Simulation summary

Calculations on a (100)-oriented Fe2MnAl surface in I4/mmm with r2SCAN yield a workfunction of 4.15 eV.
With r2SCAN, we obtain for a (1-11)-oriented Ag4CuCd7In4Se15At surface in P1 a surface formation energy of 0.37 J/m².
With r²SCAN+rVV10, we obtain for a neutral Cu vacancy in sulvanite Cu3NbTe4 in P-43m (Cu-rich) a ΔEf of 1.02 eV.
With PBEsol, we obtain for Sc4TaC4 in C2/m a B0 of 159 GPa.